{"compound": "orthorhombic ZnSiN2", "space_group": "Pna21", "system": "(010) surface, 9.4 Å film", "method": "DFT (LDA)", "valence band maximum below the vacuum level [eV]": 6.3}